monoclinic Mn4CrO8 (space group C2/m); r2SCAN+U; shear modulus 59 GPa; modulus of elasticity in tension 149 GPa
HfTi3C2S3 (space group R3m); r2SCAN meta-GGA; average volume per atom 14.9 Å^3/atom
cubic AgZn4S4Cl (space group P213); r2SCAN+rVV10; shear modulus 21 GPa; modulus of elasticity in tension 53 GPa
monoclinic AcNbO4(010) surface (space group Cc); r2SCAN meta-GGA; VBM depth below vacuum 6.49 eV
monoclinic TlY5Al12N18 (space group Cm); r2SCANh; calculated band gap 3.05 eV
monoclinic LiSr2Mg2ScN4 (space group P21/m); r2SCAN meta-GGA; total magnetic moment per atom 0.00 Bohr magnetons per atom
KNaIn2S4 (space group R-3m); HSE06 hybrid DFT; calculated direct band gap 3.04 eV; calculated SOC-corrected band gap 2.95 eV
ZnH(OH) (space group P213); r2SCAN meta-GGA; E_f -0.71 eV per atom